Simulation summary

The Be(Al) defect (site 1 of 2) in D022 tantalum trialuminide (16.7% Be-doped) was studied in DFT-r2SCAN, where its density of states within about 0.4 eV of the Fermi level equals 0.258 states/eV per atom. The Br(Cl) defect in teepleite (Na2H4BO4Cl) (site fraction 1/4) was studied in DFT-r2SCAN, where its calculated widest gap near the Fermi level equals 5.481 eV and its calculated gap between filled and empty levels equals 5.481 eV.